Computed values

| compound | symmetry | system | method | remark | result |
|---|---|---|---|---|---|
| ScHfPt4In2 | P-6m2 | substitutional W impurity at the Hf site, 1 in 4 | hybrid DFT (HSE06) | - | N(E) within ~0.4 eV of EF 0.402 states/eV per atom |
| MgVRuCo | F-43m | neutral Mg on the Co site, 32-atom cell | hybrid DFT (HSE06) | doubtful: the average over energy may be far from the value at the Fermi level itself, and can even change the other way | N(E) within ~0.4 eV of EF 0.199 states/eV per atom |
| ZrNbRh6 | P63/mmc | neutral Zr vacancy, 48-atom cell | TM | - | N(E) within ~0.4 eV of EF 0.906 states/eV per atom |
| IrAl3 | P63/mmc | substitutional Li impurity at the Ir site, 5.56% Li | DFT (r2SCAN) | - | N(E) within ~0.4 eV of EF 0.201 states/eV per atom |
| TiPdGe | P-62m | substitutional Pb impurity at the Ge site (next to 6 Pd and 3 Ti), 16.7% Pb | hybrid DFT (HSE06) | doubtful: the average over energy may be far from the value at the Fermi level itself, and can even change the other way | N(E) within ~0.4 eV of EF 0.379 states/eV per atom |
| MAX-phase Ta2GaC | - | substitutional Pt impurity at the Ga site, 1 in 8 | hybrid DFT (HSE06) | - | N(E) within ~0.4 eV of EF 0.288 states/eV per atom |
| Ba3Hf2VO9 | P-3m1 | neutral vanadium on the Hf site, 30-atom cell | DFT (PBEsol) | doubtful | N(E) within ~0.4 eV of EF 0.250 states/eV per atom |
| Au7In6Sb2 | P-3m1 | neutral In vacancy defect (site 3 of 3), 45-atom cell | DFT (r2SCAN) | - | N(E) within ~0.4 eV of EF 0.371 states/eV per atom |
| WMo2SnS8 | P3m1 | neutral O interstitial, 36-atom cell | r²SCAN+rVV10 | - | N(E) within ~0.4 eV of EF 0.071 states/eV per atom |
| TaNbW2 | P4/mmm | - | r²SCAN-L | - | N(E) within ~0.4 eV of EF 0.782 states/eV per atom |
| ZrTiSe4 | P2/m | substitutional S impurity at the Se site (next to 2 Ti and 1 Zr), 1 in 16 | rVV10 | - | N(E) within ~0.4 eV of EF 0.295 states/eV per atom |
| SrBiAs | Cmcm | - | DFT-LDA | doubtful | N(E) within ~0.4 eV of EF 0.369 states/eV per atom |
| Ba4Zn4N | I4/mmm | substitutional K impurity at the Ba site, 1 in 16 | DFT (PBEsol) | - | N(E) within ~0.4 eV of EF 0.698 states/eV per atom |
| Ti11SbAl4C8 | P-6m2 | middle pair | DFT (r2SCAN) | - | N(E) within ~0.4 eV of EF 0.338 states/eV per atom; pair interaction energy (negative = attractive) 0.233 eV |
| Cs2TaBr4I2 | I4/mmm | - | DFT (PBEsol) | doubtful: a missing or small moment may come from starting with too little spin, or none | N(E) within ~0.4 eV of EF 0.736 states/eV per atom |
| In3PSb2 | P-3m1 | - | hybrid DFT (HSE06) | - | N(E) within ~0.4 eV of EF 0.407 states/eV per atom |
| CaLa3Te4 | Cmmm | neutral Ca vacancy defect, 32-atom cell | DFT (r2SCAN) | - | N(E) within ~0.4 eV of EF 0.555 states/eV per atom |
| TiSnNbS6 | Cm | substitutional Bi impurity at the Sn site, 25% Bi | HISS | - | N(E) within ~0.4 eV of EF 0.215 states/eV per atom |
| HfSe3 | P21/m | substitutional Pd impurity at the Se site (site 3 of 3), 1 in 24 | rVV10 | - | N(E) within ~0.4 eV of EF 0.178 states/eV per atom |
| CaPt3B | P-6m2 | neutral H interstitial, 30-atom cell | DFT (r2SCAN) | - | N(E) within ~0.4 eV of EF 0.227 states/eV per atom |
| Ba2Au3Ga4Ge | C222 | - | DFT (PBEsol) | - | N(E) within ~0.4 eV of EF 0.492 states/eV per atom |
| Rh3Zn | R-3m | substitutional Au impurity at the Zn site (site 2 of 2), 1 in 9 | DFT (r2SCAN) | - | N(E) within ~0.4 eV of EF 1.131 states/eV per atom |
| Ti2Mo2S7Te | P3m1 | substitutional Bi impurity at the Ti site (3-fold site), 1 in 8 | DFT-LDA | - | N(E) within ~0.4 eV of EF 0.372 states/eV per atom; maximum spin magnetic moment on a single atom 0.000 μB |
| TaTi2SnS8 | C2/m | neutral S vacancy defect (site 2 of 4), 24-atom cell | rVV10 | - | N(E) within ~0.4 eV of EF 0.591 states/eV per atom |
| CuO | P42/mmc | substitutional Pd impurity at the Cu site, 1 in 16 | DFT (PBEsol) | - | N(E) within ~0.4 eV of EF 0.557 states/eV per atom |
| NbW3Se6Te2 | P3m1 | Bi substituting for Te (site 1 of 2), 1 in 6 | HSE12s | doubtful: the average over energy may be far from the value at the Fermi level itself, and can even change the other way | N(E) within ~0.4 eV of EF 0.363 states/eV per atom |
| K3ZnF6 | I4/m | substitutional Cs impurity at the K site (8-fold site), 1 in 9 | HSEsol | - | N(E) within ~0.4 eV of EF 0.424 states/eV per atom |
| MoPt6Pd | P4/mmm | - | rev-vdW-DF2 | - | N(E) within ~0.4 eV of EF 0.987 states/eV per atom |
| TiRuNiAl | F-43m | - | M11-L | - | N(E) within ~0.4 eV of EF 0.768 states/eV per atom |
| Hf6C3N2O | P-1 | neutral Hf vacancy (next to 3 C and 3 N), 36-atom cell | HSEsol | - | N(E) within ~0.4 eV of EF 0.175 states/eV per atom |
| NbMo3 | P4/mmm | substitutional Hf impurity at the Nb site, 1 in 8 | DFT (r2SCAN) | - | N(E) within ~0.4 eV of EF 0.527 states/eV per atom |
| Hf5AlSn2 | C2/c | substitutional Ta impurity at the Hf site (15-fold site), 1 in 20 | DFT (r2SCAN) | - | N(E) within ~0.4 eV of EF 0.723 states/eV per atom |